Computed values

HSE06 predicts that a V_O carrying 2 extra H atoms near the SiO$_2$ interface with the polar faces of Al$_{0.25}$Ga$_{0.75}$N (1.0 Å into the a-SiO$_2$ layer from interface 1 with the (0001) metal face of Al$_{0.25}$Ga$_{0.75}$N) (remark: one site in one model; not checked against measurements) has a binding energy (positive if bound) relative to 2 separate atoms of interstitial H 3.8 Å into the amorphous SiO2 (Fermi level at the CBM of Al0.25Ga0.75N) of 0.88 eV.